BaCa<sub>2</sub>MgO<sub>8</sub>Si<sub>2</sub>(01-11) surface (P-3) by r²SCAN+rVV10 → surface energy 1.31 J/m2
Fe<sub>2</sub>Ge<sub>2</sub>Mn(011) surface (Pmma) by r²SCAN → surface energy 1.62 J/m2
Cu<sub>2</sub>LaSb<sub>2</sub>(100) surface (P4/nmm) by r²SCAN+rVV10 → surface energy 0.79 J/m2
GaKSb<sub>4</sub>(102) surface (Pnma) by r²SCAN (remark: perhaps lowered by a distortion) → surface energy 0.46 J/m2
Al2SbAs (I-42d), (102) surface by r²SCAN+rVV10 → surface energy 0.85 J/m2
CuLuO<sub>3</sub>(301) surface (Pnma) by r²SCAN+U+rVV10 (remark: may be polar) → surface energy 1.62 J/m2
HgCd4Te5 (I-4), (312) surface by r²SCAN → surface energy 0.25 J/m2
Nb<sub>5</sub>Ti(010) surface (C2/m) by r²SCAN → surface energy 2.16 J/m2
GaPd<sub>2</sub>Pr(100) surface (Pnma) by r²SCAN → surface energy 1.26 J/m2
O<sub>4</sub>TaTl<sub>3</sub>(21-30) surface (P6<sub>3</sub>) by r²SCAN → surface energy 0.15 J/m2
ZnAlON (Pca21), (010) surface by r²SCAN → surface energy 1.13 J/m2
Ga<sub>12</sub>O<sub>19</sub>Sr(0001) surface (P6<sub>3</sub>mc) by r²SCAN (remark: may be polar) → surface energy 1.36 J/m2
Ba<sub>2</sub>GeSe<sub>2</sub>Te<sub>2</sub>(101) surface (P2<sub>1</sub>/m) by r²SCAN+rVV10 → surface energy 0.41 J/m2
Cl<sub>6</sub>PdS<sub>2</sub>(11-3) surface (P-1) by r²SCAN+rVV10 → surface energy 0.20 J/m2
ordered In<sub>0.75</sub>Ga<sub>0.25</sub>P(310) surface (P-43m) by r²SCAN → surface energy 0.92 J/m2
Cs<sub>2</sub>MnTe<sub>2</sub>(130) surface (Ibam) by r²SCAN → surface energy 0.15 J/m2
wurtzite-stannite Cu<sub>2</sub>S<sub>4</sub>SiZn(010) surface by r²SCAN → surface energy 0.29 J/m2
CsErTe<sub>3</sub>Zn(130) surface (Cmcm) by r²SCAN+rVV10 (remark: perhaps lowered by a distortion) → surface energy 0.36 J/m2
FeLaO<sub>4</sub>Sr(103) surface (I4mm) by r²SCAN → surface energy 1.21 J/m2
MnFe6Ge (Cmmm), (110) surface by r²SCAN → surface energy 2.15 J/m2
CdF<sub>6</sub>Sn(01-12) surface (R-3) by r²SCAN → surface energy 0.38 J/m2
SrAl12O19 (P63/mmc), (10-11) surface by r²SCAN+rVV10 (remark: may be polar) → surface energy 2.57 J/m2
L12 ZrAl3 (Pm-3m), (221) surface by r²SCAN → surface energy 1.39 J/m2
Zr3HgO (Cmcm), (130) surface by r²SCAN+rVV10 → surface energy 1.76 J/m2